Calculations on P21/c HfO2 with 6.25% of the cations replaced by Sc and 3.12% by Mo (zero pressure, one Hf29Sc2MoO64 SQS) with r2SCAN+rVV10 yield a mean Bader charge of Sc of 2.12 e, a mean Bader charge of Hf of 2.72 e, a mean Bader charge of Mo of 2.85 e and a mean Bader charge of O of -1.34 e.